DFT (r2SCAN) gives BiGaO3 (Cm) a formation enthalpy of -1.67 eV atom⁻¹.